| Crystal | Symmetry | System | Functional | Remark | Result |
|---|---|---|---|---|---|
| Be2GaPN4 | Pmn21 | Na on Be's site | r²SCAN, against HSE06's band edges | - | acceptor energy level E_A measured from the top of the valence band 1.29 eV; deepest defect transition level, from the nearer of the VBM and CBM 1.29 eV |
| monoclinic RuP2O6 | C2/c | H_i | r²SCAN+rVV10, against HSE06's band edges | - | acceptor energy level E_A measured from the top of the valence band 1.17 eV; deepest defect transition level, from the nearer of the VBM and CBM 1.17 eV; formation energy of interstitial H⁺ with the Fermi level at the valence band maximum 1.12 eV |
| triclinic CuZn10Ga3Al4TaV5N24 | P1 | Li_Zn | r²SCAN, against HSE06's band edges | - | acceptor energy level E_A measured from the top of the valence band 0.31 eV; deepest defect transition level, from the nearer of the VBM and CBM 0.31 eV; photon energy at the acceptor emission maximum 1.63 eV; classical capture barrier 3.57 eV |
| monoclinic ordered Mg0.5Zn0.5BeSe2 | Pc | Li_Be | r²SCAN+rVV10, against HSE06's band edges | - | acceptor energy level E_A measured from the top of the valence band 0.47 eV; deepest defect transition level, from the nearer of the VBM and CBM 0.47 eV; photon energy at the acceptor emission maximum 2.91 eV; classical capture barrier 5.80 eV |
| tetragonal ScHf2TaCo4Sb4 | P-42m | Fe_Co | a hydrogen-like model (on r²SCAN's band mass) | a hydrogen-like estimate | acceptor energy level E_A measured from the top of the valence band 0.02 eV; deepest defect transition level, from the nearer of the VBM and CBM 0.02 eV |
| triclinic CuZn14Al9V8N32 | P1 | Li_Zn | r²SCAN, against HSE06's band edges | - | acceptor energy level E_A measured from the top of the valence band 0.42 eV; deepest defect transition level, from the nearer of the VBM and CBM 0.42 eV; photon energy at the acceptor emission maximum 1.94 eV; classical capture barrier 3.66 eV |
| monoclinic BaPbSe2 | C2/c | K_Ba | r²SCAN, against HSE06's band edges | - | acceptor energy level E_A measured from the top of the valence band 0.20 eV; deepest defect transition level, from the nearer of the VBM and CBM 0.20 eV; defect-related photoluminescence (PL) peak energy 1.60 eV; classical capture barrier 1.48 eV |
| Sr3LaAlNb4SiO14 | P21 | interstitial H | a hydrogen-like model (on r²SCAN's band mass) | a hydrogen-like estimate | acceptor energy level E_A measured from the top of the valence band 0.07 eV; deepest defect transition level, from the nearer of the VBM and CBM 0.07 eV |
| cubic ordered Mg0.5Zn0.5S | F-43m | P_S | r²SCAN, against HSE06's band edges | - | acceptor energy level E_A measured from the top of the valence band 1.35 eV; deepest defect transition level, from the nearer of the VBM and CBM 1.35 eV; photon energy at the acceptor emission maximum 1.69 eV; classical capture barrier 1.17 eV |
| GePBr | Pnma | Se on Br's site | r²SCAN+rVV10, against HSE06's band edges | - | acceptor energy level E_A measured from the top of the valence band 1.54 eV; deepest defect transition level, from the nearer of the VBM and CBM 1.10 eV; defect-related photoluminescence (PL) peak energy 0.79 eV; classical capture barrier 0.53 eV |
| trigonal BaCu2GeS4 | P3121 | P_S | r²SCAN, against HSE06's band edges | - | acceptor energy level E_A measured from the top of the valence band 1.07 eV; deepest defect transition level, from the nearer of the VBM and CBM 1.07 eV; classical capture barrier 1.44 eV |
| BaCN2 | I4/mcm | B on C's site | r²SCAN, against HSE06's band edges | - | acceptor energy level E_A measured from the top of the valence band 1.39 eV; deepest defect transition level, from the nearer of the VBM and CBM 1.39 eV; photon energy at the acceptor emission maximum 1.79 eV; classical capture barrier 1.24 eV |